According to TM, a thin film exposing the (110) face of AlPdZr₂ (thickness t ≈ 11 Å) has a calculated Eg of 0.00 eV.